First-principles data

β-Si3N4(0001) termination carrying 6.0 NH2 + 6.0 NH per nm², surface N atom (bonded to 2 H and Si, and to Hf of the adsorbate; 0.2 Å above the adsorbate-free surface's top heavy atom) beside the adsorbed product of the step N-H* + HfCp(NMe2)3 → N-Hf(NMe2)3* + CpH, coverage 0.67 per nm² by PBEsol ΔSCF on r2SCAN+rVV10 geometries (remark: its lab check passed, but had no case like this; the product may have lower forms) => binding energy Eb of the nitrogen 1s level with respect to the vacuum level of the surface without adsorbates (calibrated to one measured line) 402.57 eV, binding energy offset of the nitrogen 1s photoemission peak from the substrate's own peak 2.02 eV
amorphous SiO2 with 4.1 OH/nm², HfCl4 adsorbed on a full inhibitor layer of pivalic acid (bound by tBuCOOH + OH* → C5H9O2* + H2O; 2.8 per nm²), less one molecule per cell,, 1.45 nm² cell by transition-state theory on r2SCAN+rVV10 (remark: not checked against measurements; one patch of a glass that a learned potential made; the slab has a lower form; with estimated vibrations) => activation energy for molecular desorption from the Arrhenius equation at 250 °C 1.19 eV, log10 of the pre-exponential factor for molecular desorption in s⁻¹ at 250 °C 17.5, lg(k_des/s⁻¹), molecular desorption, T = 150 °C 3.2, lg(k_des/s⁻¹), molecular desorption, T = 250 °C 6.0, lg(k_des/s⁻¹), molecular desorption, T = 350 °C 7.8